First-principles data

According to r²SCAN, a (0 1 0)-oriented surface of orthorhombic Bi2BaO6 [No. 70] (Bi2BaO6 termination above Bi2BaO6, from the bulk band edges) has a VBM depth below vacuum of 6.8 eV. According to HSE, the (100) surface of Ca3MnFe2O8 [P21] (ending in half a plane of O over O, from the bulk band edges) has a VBM depth below vacuum of 6.8 eV. According to HSE, the (100) surface of Ba3TiS5 [I4/mcm] (ending in Ba over 2 S, from the bulk band edges) has a VBM depth below vacuum of 4.8 eV. At the HSE level, a (1 0 0)-oriented surface of triclinic MnSeO4·5H2O [No. 2] (O termination above H and SeO2H2, from the bulk band edges) shows a VBM depth below vacuum of 7.4 eV.